Calculated properties

NaAg4I5 (C2/m) was studied in GGA-PBE, where its mean distance from the I site to its 6 nearest neighbours equals 3.114 Å.